Simulation summary

## Ni₅Cu₄ (301) [I4/mmm]
BEEF-vdW, on RPBE's structures results
ΔE_COOH* (BEEF-vdW): -0.84 eV
BEEF-vdW adsorption energy difference (COOH minus HCOO): 0.46 eV
ΔE_HCOO* (BEEF-vdW): -1.30 eV